compound & space group & case & theory & result \\
\hline
Ca$_2$ZrTiO$_6$ & P4/mmm & - & G0W0+BSE & reflectivity at 589 nm 14.27 %; index of refraction at 589 nm 2.214 \\
CuS & R3m & - & r2SCAN meta-GGA & reflectivity at 589 nm 85.89 %; index of refraction at 589 nm 0.189; k (589 nm) 1.984; index of refraction at 193 nm 2.515; k (193 nm) 1.455 \\
Bi$_2$LaAlO$_6$ & P4/mmm & - & r2SCAN meta-GGA & reflectivity at 589 nm 40.07 %; index of refraction at 589 nm 3.948; k (589 nm) 1.367; index of refraction at 193 nm 0.545; k (193 nm) 1.054 \\
LuRhIn5 & P4/mmm & on the lattice of ScRhIn5 & r2SCAN meta-GGA & reflectivity at 589 nm 58.91 %; index of refraction at 589 nm 3.321; k (589 nm) 3.696; index of refraction at 193 nm 1.236; k (193 nm) 2.138 \\
SbTeSe3 & P21/m & at 6 GPa & r2SCAN+D4 & reflectivity at 589 nm 53.99 %; index of refraction at 589 nm 4.649; k (589 nm) 2.917; index of refraction at 193 nm 0.980; k (193 nm) 1.855 \\
CoNiGa$_2$ & Pm & - & DFT (PBEsol) & reflectivity at 589 nm 41.92 %; index of refraction at 589 nm 2.900; k (589 nm) 2.182; index of refraction at 193 nm 1.506; k (193 nm) 2.649 \\
SnSi5C2 & Pmm2 & - & SCAN+rVV10 & reflectivity at 589 nm 58.44 %; index of refraction at 589 nm 3.653; k (589 nm) 3.675; index of refraction at 193 nm 1.038; k (193 nm) 2.645 \\
Mg$_4$RhPd$_2$Ag & R$\bar{3}$m & - & r2SCAN meta-GGA & reflectivity at 589 nm 65.17 %; index of refraction at 589 nm 1.635; k (589 nm) 3.439; k (193 nm) 1.257 \\